DFT results

1. subsurface hydrogen occupying an interstitial position in Cu(111), weakest-bound H at 15.8 atoms/nm² (8/cell), most stable site at 2.15–4.3 Å depth, others still adsorbed: RPBE on rescaled rev-vdW-DF2 geometries (remark: the same calculation in rev-vdW-DF2 missed its lab check on pure metals) energy relative to H on the surface 0.37 eV